With optB86b-vdW, we obtain for a (010) slab of Mg2ZrO4 in C2/m (film thickness 6.6 Å) (remark: doubtful: it includes the strain energy of another functional's geometry) an E_surf of 1.38 J/m2. Calculations on a (110) slab of Ba3Zn2Ge4 in C2/m (film thickness 8.2 Å) with r²SCAN yield an E_surf of 0.69 J/m2. With PBEsol+D3, we obtain for a (110) slab of gallium-III in I4/mmm (film thickness 14.0 Å) (remark: doubtful: it includes the strain energy of another functional's geometry) an E_surf of 0.93 J/m2. Measurements on Ga (Cmce) find a mean surface energy of 0.77 J/m² (293 K). Calculations on a (110) slab of L21 Ni2CuSb (film thickness 4.2 Å) with r2SCAN+rVV10 yield an E_surf of 1.37 J/m2. With GGA-PBEsol, we obtain for the (10-11) surface of Co7Pt6 in R-3m (8.1 Å film) an E_surf of 2.16 J/m2. Calculations on a (110) slab of RuRh2Co in P4/mmm (film thickness 3.7 Å) with DFT-LDA (remark: doubtful: it includes the strain energy of another functional's geometry) yield an E_surf of 3.07 J/m2. With PET-OMAD-S (machine-learned potential), we obtain for a (110) slab of VRh8 in I4/mmm (film thickness 11.3 Å) an E_surf of 2.38 J/m2. Calculations on a (010) slab of Ti2V2C3 in C2/m (film thickness 6.0 Å) with HSE (remark: doubtful: it includes the strain energy of another functional's geometry) yield an E_surf of 3.49 J/m2. Calculations on the (110) surface of AgZn2Ga in P4/mmm (4.8 Å film) with MACE-MPA-0 (machine-learned potential) yield an E_surf of 0.43 J/m2. Calculations on a (100) slab of HgTl4S2 in P-1 (film thickness 3.9 Å) with vdW-DF-C09 (remark: doubtful: it includes the strain energy of another functional's geometry) yield an E_surf of 0.36 J/m2. With PET-OMat-S (machine-learned potential), we obtain for a (110) slab of LaCu2F6 in C2/m (film thickness 7.4 Å) an E_surf of 0.26 J/m2. Calculations on the (110) surface of Cs2TcBr6 in Fm-3m (14.8 Å film) with MACE-MPA-0 (machine-learned potential) yield an E_surf of 0.07 J/m2. With HSE, we obtain for the (001) surface of MnTiF6 in Fm-3m (15.8 Å film) an E_surf of 0.25 J/m2. Calculations on the (100) surface of Sc2Ga3AlN6 in C2/m (13.6 Å film) with HISS+SOC (remark: doubtful: it includes the strain energy of another functional's geometry) yield an E_surf of 2.42 J/m2. With PET-OMat-S (machine-learned potential), we obtain for a (10-11) slab of Mo6Ni7 in R-3m (film thickness 8.0 Å) an E_surf of 2.70 J/m2. Calculations on a (001) slab of ScPtAl in Pnma (film thickness 11.3 Å) with HSE12s+SOC (remark: doubtful: it includes the strain energy of another functional's geometry) yield an E_surf of 1.79 J/m2. With HSE, we obtain for a (001) slab of Pd4Au5 in Immm (film thickness 11.9 Å) (remark: doubtful: it includes the strain energy of another functional's geometry) an E_surf of 1.45 J/m2. Calculations on the (11-20) surface of Mg2Cd2S3Te in P3m1 (6.3 Å film) with PET-OMat-S (machine-learned potential) yield an E_surf of 0.32 J/m2. With HSE, we obtain for the (0001) surface of Mg2In7 in P-31m (14.6 Å film) (remark: doubtful: it includes the strain energy of another functional's geometry) an E_surf of 0.50 J/m2. Calculations on the (100) surface of TbNi2P2 in I4/mmm (3.8 Å film) with HSE (remark: doubtful: it includes the strain energy of another functional's geometry) yield an E_surf of 1.59 J/m2. With EAM (force field), we obtain for a (010) slab of TiMo11 in Cmmm (film thickness 19.9 Å) an E_surf of 2.19 J/m2. Calculations on a (110) slab of MgNi2Al in Fm-3m (film thickness 6.2 Å) with PET-OMat-S (machine-learned potential) yield an E_surf of 1.36 J/m2. With GGA-PBEsol, we obtain for a (110) slab of HfPdCuIn in F-43m (film thickness 13.6 Å) an E_surf of 1.69 J/m2. Calculations on a (110) slab of Sc2FeAg in P4/mmm (film thickness 4.4 Å) with r²SCAN (remark: doubtful) yield an E_surf of 1.38 J/m2. With HSE, we obtain for a (100) slab of TiCu2 in Cmcm (film thickness 7.9 Å) (remark: doubtful: it includes the strain energy of another functional's geometry) an E_surf of 2.18 J/m2. Calculations on a (110) slab of FePt2Au in P4/mmm (film thickness 5.9 Å) with EAM (force field) yield an E_surf of 1.97 J/m2. Calculations on a (100) slab of MgHg4STe4 in I-4m2 (film thickness 9.1 Å) with SG4 (remark: doubtful: it includes the strain energy of another functional's geometry) yield an E_surf of 0.16 J/m2. With SevenNet-l3i5 (machine-learned potential), we obtain for a (110) slab of Ti2InGa in P4/mmm (film thickness 8.1 Å) an E_surf of 1.17 J/m2. With HSE, we obtain for a (110) slab of CaIn2SnBi2 in Pmc21 (film thickness 8.6 Å) (remark: doubtful: it includes the strain energy of another functional's geometry) an E_surf of 0.32 J/m2. Calculations on a (11-20) slab of YTaN2 in P63/mmc (film thickness 7.9 Å) with PET-MAD-S 1.6 (machine-learned potential) yield an E_surf of 2.42 J/m2. Calculations on the (100) surface of K2NaNbSe4 in I-42m (4.0 Å film) with HSE yield an E_surf of 0.18 J/m2. Calculations on a (111) slab of nickel in Fm-3m (film thickness 10.0 Å) with MEAM (force field) yield an E_surf of 1.63 J/m2. Experimentally, Ni (Fm-3m) has a mean surface energy of 1.94 J/m² (at melting point, in vacuum, zero creep).